Computed values

compound & symmetry & system & theory & remark & result \\
\hline
amorphous In-Zn-O with In:Zn = 1:5 & - & O atom (bonded to 4 Zn; 3.30 Å from the defect) at an O vacancy holding one H (charge -1; as H on metal; the missing O was bonded to 4 Zn; nearest metals Zn at 1.8 Å, Zn at 1.9 Å, Zn at 2.1 Å, Zn at 2.7 Å and Zn at 3.1 Å) & HSE06 on r2SCAN geometries & such values missed their lab check; a learned potential made the glass; it may ionize in a larger cell; metals trap two of the electrons, and in HSE06 such forms are almost never as stable as charge +1 & ¹⁷O NMR quadrupolar coupling parameter C_Q 1.98 MHz \\
4H-SiC & - & Al-on-C substitution (AlC), 4H polytype, hexagonal (h) C site, charge +1, 2 unpaired electrons, no free-carrier scattering, 1e20 defects/cm³, averaged over directions & PBEsol (partly with r2SCAN force constants) + T-matrix and Boltzmann transport & the same calculation in r2SCAN missed its lab check on dopants that give free carriers; the defect's scattering is probably a little low; leaves out scattering by the defect's spin or reorientation; from a small supercell, whose images affect the defect strongly; sensitive to a small gap between the defect's levels & lattice thermal conductivity at 300 K with defect scattering from force-constant changes only 147 W m-1 K-1 \\
anatase TiO$_2$ supercell of 8 formula units with 1 V substituting for Ti and 1 N for O & - & lowest arrangement found, stress-free, space group Cm & r2SCAN+rVV10 & not checked against measurements & O contribution to the valence band maximum 0.58; N contribution to the valence band maximum 0.27; V contribution to the valence band maximum 0.11; Ti contribution to the valence band maximum 0.05; Ti-projected weight of the conduction band edge 0.75; V-projected weight of the conduction band edge 0.18 \\
amorphous TiO$_2$ with 4.1×10¹⁴ OH/cm² & - & reaction O-H* + Ru(EtCp)(NC4H4) → O-Ru(EtCp)* + pyrrole (Ru(EtCp)(NC4H4) = (ethylcyclopentadienyl)(pyrrolyl)ruthenium), 1.46 nm² cell, gas at 10 Pa & transition-state theory on optB88-vdW//r2SCAN+rVV10 & not checked against measurements; one patch of a glass that a learned potential made; with estimated vibrations & Arrhenius activation energy of the gaseous product's desorption step, 250 °C 0.92 eV; log10 of the first-order rate constant for desorption of the gaseous product in s⁻¹ at 250 °C 7.4 \\
SiH$_4$ on unpassivated, bare Cu(100) & - & coverage 0.99 per nm², intact & rev-vdW-DF2 & the same calculation in r2SCAN+rVV10 missed its lab check; at best metastable, as a reacted form is lower in r2SCAN+rVV10 & E$_{ads}$ (negative for stable adsorption) -0.42 eV \\
Σ31 (651)[-111] symmetric tilt grain boundary in fcc Al & - & - & DFT-PBEsol & the same calculation in r2SCAN missed its lab check & E$_{GB}$ 0.449 J/m2 \\
rutile-phase TiO$_2$ containing 2 Al in place of Ti and 1 vacant O site per 16 formula units & - & lowest arrangement found, (110) film at -2% biaxial strain, space group Fmm2, the ideal rutile cell's axes a ≤ b & DFT-PBEsol & not checked against measurements; the rutile cell can't hold a distortion that may lower it; for one orientation of the dopants & unit-cell edge length a 4.576 Å; lattice constant b 4.576 Å; lattice constant c 2.874 Å; volume per f.u. 30.05 Å3; greatest deviation of any interaxial angle from 90° 3.3 deg \\
pseudomorphic Ru on monolayer h-BN & - & - & r2SCAN+rVV10 & - & in-plane biaxial strain relative to the film's own bulk hcp (0001) (positive = tensile) -7.3 % \\
amorphous Ga2O3 & - & O atom (bonded to 3 Ga; 2.50 Å from the defect) (the higher in coupling of 2 such) at interstitial H (charge -1; as H on metal; nearest metals Ga at 1.5 Å, Ga at 1.9 Å, Ga at 2.9 Å, Ga at 3.2 Å and Ga at 3.3 Å) & LAK on r2SCAN geometries & such values missed their lab check; a learned potential made the glass; usually not the lowest form at this charge & ¹⁷O NMR quadrupolar coupling parameter C_Q 6.03 MHz \\
HfO$_2$:Ti (Pca2₁, Ti on 6.25% of cation sites) & - & stress-free, one quasi-random Hf30Ti2O64 cell, uniform polarization reversal through the tetragonal structure & r2SCAN+rVV10 & not checked against measurements & polarization switching barrier 77.6 meV per formula unit; E$_{reversed}$ − E$_{initial}$ (dopants fixed in place) 2.0 meV per formula unit; half of the polarisation reversal 2P_s along the c-axis 54.2 μC/cm2 \\
W_Ga with added H near the a-Al$_2$O$_3$/a-InGa$_3$Zn$_2$O$_8$ interface & - & 0.6 Å into the amorphous InGa3Zn2O8 from interface 1 & hybrid DFT (HSE06) & one site in one model; includes a wider rearrangement of the stack; the passivant doesn't stay bonded at the defect; an unsure charge correction; not checked against measurements & hydrogen binding energy with respect to interstitial H 5.5 Å into amorphous InGa$_3$Zn$_2$O$_8$ (positive = bound), Fermi level at the valence-band maximum of amorphous InGa$_3$Zn$_2$O$_8$ 1.61 eV; binding energy versus interstitial H 5.5 Å into amorphous InGa$_3$Zn$_2$O$_8$, positive if bound, n-type limit with E$_F$ at the a-InGa$_3$Zn$_2$O$_8$ CBM 1.61 eV \\
SiO$_2$ with an amorphous structure & - & reaction Si-O + H2O → Si-OH + H-O of one molecule with one Si-O bond, at one 1.61 Å bond picked for a low transition state, with the attacked Si bonded to 4 O, and the leaving O to 2 Si at an angle of 132° to the bond & r2SCAN+rVV10 & barely checked against measurements; a learned potential made the glass; probably about 0.2 eV too low, to judge by coupled cluster on molecules; a higher saddle may lie on the way & transition-state energy relative to the gas-phase molecule and pristine glass 0.36 eV; activation barrier ΔE‡ referenced to the molecule's most stable precursor state at the bond 0.80 eV \\
isolated MgO(110) slab of 10 cation planes built from the B1 (Fm-3m) phase & - & 2×2 cell, with 1 × (O replaced by 2 Cl) on each face per 50 Å² cell & r2SCAN+rVV10 & not checked against measurements & surface energy (mean of both faces, relative to the crystal and free HCl and H2O at 0 K) 1.65 J/m2; energy relative to the bulk rock salt (Fm-3m) phase and free HCl and H2O at 0 K 255.9 meV per cation; ΔE per O → 2 Cl exchange vs. the bare slab (HCl in, H$_2$O out, negative if favorable) -3.249 eV; abs. face-to-face vacuum-level offset 0.01 eV; change in ionization potential relative to the bare film (from the bulk VBM, averaged over both surfaces) 1.28 eV \\
gas-phase protolysis Ir(MeCp)(chd) + N2H4 → Ir(NH2NH)(chd) + MeCpH & - & MeCpH: 1-methylcyclopentadiene, chd: 1,3-cyclohexadiene & r2SCAN-D4//ωB97X-D3(BJ) & the same calculation in ωB97M-V missed its lab check on activation energies; the saddle lies below the separated products & ΔH‡ (298 K, singlet path, vs. separated reactants) 111.7 kJ mol⁻¹ \\
wurtzite AlN alloyed with Sr and Si at 8.33% and 8.33% of the cation sites, respectively & - & stress-free, one quasi-random Al40Sr4Si4N48 cell & r2SCAN+rVV10 & - & mean in-plane Born effective charge of N (plane normal to c) -2.59 e; mean Z*$_∥$(N), parallel to c -2.73 e \\
low-k organosilicate glass (SiCOH) with a 2:3 CH3:Si ratio (Si$_{27}$C$_{18}$O$_{45}$H$_{54}$ supercell) & - & reaction Si-O + NH3 → Si-NH2 + H-O of one molecule with one Si-O bond, at one 1.61 Å bond picked as typical, with the attacked Si bonded to 4 O, and the leaving O to 2 Si at an angle of 139° to the bond, with the molecule beside it, before it reacts & r2SCAN+rVV10 & the glass is a bond-switching model & partial charge of the attacked silicon from Bader analysis 3.26 e; Bader charge of the leaving oxygen -1.63 e; QTAIM charge of the molecule's N atom -1.18 e; partial charge (Bader) on the transferred H 0.41 e \\
reaction chain-C6* → CCCCC* + C* on Ni/Si-terminated NiSi(111) & - & chain-C6: a chain of bare carbon atoms & RPBE//rev-vdW-DF2 & not checked against measurements; the surface itself rearranges & ΔE$_r$ (each adsorbed species calculated separately) -0.11 eV \\
process NbFCl$_4$(g) + e⁻ → NbCl$_4$(g) + F⁺(g) + 2e⁻ & - & - & B2GP-PLYP-D3(BJ)//ωB97X-D3(BJ) & not checked against measurements & thermochemical onset at 0 K 21.95 eV \\
amorphous Si$_3$N$_4$ surface with 4.3 NH$_2$ and 4.3 NH groups per nm² & - & surface N atom (bonded to Si, and to Mo of the adsorbate; 0.6 Å below the adsorbate-free surface's top heavy atom) beside reacted MoF6 (split into F5Mo (on N) and F (on Si)), coverage 0.86 per nm² & r2SCAN ΔSCF on r2SCAN+rVV10 geometries & its lab check passed, but had no case like this; one small patch, and a learned potential made the glass; the surface is metastable, as it has a lower form; other products may be lower; less sure, as electrons probably drifted into a level that the hole pulls down & N 1s binding energy (referenced to the vacuum level of the adsorbate-free surface, calibrated to one measured line) 401.43 eV; E$_B$(N 1s) − E$_B$(substrate N 1s) 0.42 eV; final-state term of ΔE$_B$(N 1s) relative to the substrate peak -0.37 eV \\
SiMe4 adsorbed on amorphous Al2O3 with 7.2 OH per nm² & - & coverage 0.90 per nm², intact & r2SCAN+rVV10 & not checked against measurements; one small patch, and a learned potential made the glass; the surface is metastable, as it has a lower form & E$_{ads}$ (negative for stable adsorption) -0.56 eV \\
gaseous SiCl2(NMe2)2⁻ & - & doublet, anion of: dichlorobis(dimethylamino)silane & ωB97X-D3(BJ) & the ion is at best metastable & center-to-ligand Si-Cl separation 2.335 Å; center-to-ligand Si-N separation 1.749 Å; bond angle ∠(Cl–Si–Cl) 154 deg; smallest Cl–Si–N bond angle 97 deg; maximum Cl-Si-N angle 99 deg; bond angle ∠(N–Si–N) 104 deg \\
Mo(C$_2$H$_4$)Cl$_4$* fragmentation step giving MoCl$_4$* + C$_2$H$_4$* on an Mo(110) slab & - & - & r2SCAN+rVV10//rev-vdW-DF2 & the same calculation in rev-vdW-DF2 missed its lab check; no saddle was found on the path & energy of the highest point on the proposed path relative to the adsorbed reactant 0.86 eV \\
amorphous Si2N2O with 1.7 NH2, 3.4 OH and 3.4 NH per nm² & - & reaction N-H* + Hf(NMe2)4 → N-Hf(NMe2)3* + HNMe2 (Hf(NMe2)4 = tetrakis(dimethylamido)hafnium), 1.18 nm² cell, gas at 10 Pa & transition-state theory on rev-vdW-DF2//r2SCAN+rVV10 & this method missed its lab check on sticking probabilities; crowded by its periodic images; its edge-sharing tetrahedra may be unusually reactive; one patch of a glass that a learned potential made; the adsorbed molecule has a nearly broken bond; the saddle may be that of another motion; the slab has a lower form; with estimated vibrations & log10 of the net turnover frequency in s⁻¹ at 150 °C, neglecting competing reactions -1.8; log10 of the net turnover frequency in s⁻¹ at 250 °C, neglecting competing reactions -3.2; log10 of the net turnover frequency in s⁻¹ at 350 °C, neglecting competing reactions -4.2; log10 of the net turnover frequency in s⁻¹ at 450 °C, neglecting competing reactions -4.9 \\
the reaction Ta(NH3)Cp(CO)* → TaCp(CO)* + NH3* on N-terminated ε-TaN(10-11) & - & - & RPBE//rev-vdW-DF2 & the barrier may be far too high, as the path may not begin at the reactant's lowest pose; the top lies below the separated reactants or products & forward activation barrier from the adsorbed reactant -0.10 eV \\
gas-phase reaction MgI2 → MgI + I & - & - & PBE0-D3(BJ) & - & Mg-I internuclear distance to the outgoing ligand in the undissociated reactant 2.528 Å; overall Wiberg-Mayer bond order between the leaving ligand and the rest of the complex 0.49; inverse compliance constant of the breaking bond 143 N/m; Bader charge of the leaving ligand in the reactant -0.80 e; D$_e$ (frozen fragment geometries) 351 kJ mol⁻¹ \\
amorphous HfO$_2$ with 6.7×10¹⁴ OH/cm² & - & reaction [C2H5O]* + HfCl4 → Cl* + [C2H5O]HfCl3 at a full inhibitor layer of ethanol (bound by EtOH + OH* → C2H5O* + H2O; 5.9 per nm²), 1.19 nm² cell & HSE06-D3(BJ)//r2SCAN+rVV10 & not checked against measurements; one patch of a glass that a learned potential made & reaction energy including product desorption, relative to the separated reactants -0.37 eV \\
reaction Rh(acac)(CO)2* + H* → Rh(CO)2* + Hacac* on Al/Rh-terminated RhAl(110) & - & Hacac: acetylacetone (enol), acac: acetylacetonate & harmonic transition-state theory on optB88-vdW//rev-vdW-DF2 & the same calculation in rev-vdW-DF2 missed its lab check on barriers; the saddle is only one stage's, and another may be higher; DFT didn't follow the whole path & log10(k$_f$/s⁻¹) at 200 °C, per site at unit coverages 0.6; log10(k$_f$/s⁻¹) at 300 °C, per site at unit coverages 3.1; log10(k$_f$/s⁻¹) at 400 °C, per site at unit coverages 4.9; lg(k$_{rev}$/s⁻¹) at 300 °C, site-normalised, unit coverages 3.0 \\
bare Ru(0001) & - & Si atom (in C2H6FSi; bonded to F and 2 C, and to Ru of the surface) of reacted SiMe3F (split into C2H6FSi (on Ru) and CH3 (on Ru)), coverage 0.99 per nm² & r2SCAN ΔSCF on r2SCAN+rVV10 geometries & not checked against measurements; other products may be lower & core-level Si 2p3/2 binding-energy shift (relative to Si bonded to F and 3 C in gaseous SiMe3F, after adding the adsorbate-free surface's work function) -1.58 eV; initial-state part of the Si 2p3/2 shift (relative to Si bonded to F and 3 C in gaseous SiMe3F, after adding the adsorbate-free surface's work function) 1.31 eV; final-state (screening) part of the Si 2p3/2 shift (relative to Si bonded to F and 3 C in gaseous SiMe3F, after adding the adsorbate-free surface's work function) -2.89 eV \\
InAgLi$_2$ & F-43m & - & RPBE & not checked against measurements & squared intraband plasma frequency in energy units, ħ²ω_p² 49.4 eV² \\
In-Ga-Zn oxide (amorphous, 5:1:3 metal atomic ratio) & - & O atom (bonded to 2 In and 1 Zn; 3.49 Å from the defect) at an O vacancy holding two H (charge +2; as one H on metal and a hydroxyl; the missing O was bonded to 3 In and 1 Ga; nearest metals Ga at 1.8 Å, In at 2.3 Å, In at 2.3 Å, In at 2.3 Å and In at 3.5 Å) & DFT (r2SCAN) & such values missed their lab check; a learned potential made the glass & ¹⁷O NMR quadrupolar coupling parameter C_Q 2.32 MHz; η (EFG) 0.81 \\
cyclo[C(CH2CH3)CH2CH2CH2CH2] adsorbed on Co(0001) & - & - & optB88-vdW//rev-vdW-DF2 & the same calculation in rev-vdW-DF2 missed its lab check & energy of formation from CH$_4$(g) and H$_2$(g) 4.97 eV \\
iodine–mercury neutral-atom pair in isolation & - & lowest electronic state found, relative to the separate atoms & scalar-relativistic PBE0 & not checked against measurements & interatomic potential energy U(r) at r = 1.5 Å 42.09 eV; interatomic potential energy U(r) at r = 1.6 Å 27.73 eV; interatomic potential energy U(r) at r = 1.8 Å 11.67 eV; interatomic potential energy U(r) at r = 2 Å 4.374 eV; interatomic potential energy U(r) at r = 2.2 Å 1.131 eV; interatomic potential energy U(r) at r = 2.4 Å -0.206 eV \\